Calculations on Pt3AuCd4 (P4/mmm) with PET-OMAD-S (machine-learned potential) yield a lowest optical phonon at the zone centre (negative if imaginary) of 37.72 cm⁻¹.
With MACE-MPA-0 (machine-learned potential), we obtain for ScSnO (P4/nmm, no. 129) a lowest optical phonon at the zone centre (negative if imaginary) of 39.34 cm⁻¹.